We ran PBEsol on titanium substituted for nickel at the (101) twin boundary in MnP-structured NiSi (1.01 nm² per solute atom) (remark: not checked against measurements; the fracture surfaces are metastable) and found that its Rice-Wang ΔW_sep per solute, no solute migration to a better surface site after cleavage (< 0 embrittling) is -0.78 eV.